Within PET-OMat-S (machine-learned potential), tetragonal Fe1 Ga5 Os4 in P4/mmm, #123 is found to have a VRH shear modulus G of 71.55 GPa, a VRH-averaged elastic modulus E of 190.4 GPa, an elastic tensor component C11 of 251.2 GPa, an elastic tensor component C12 of 129.3 GPa, an elastic tensor component C13 of 165.8 GPa and an elastic tensor component C33 of 280.7 GPa.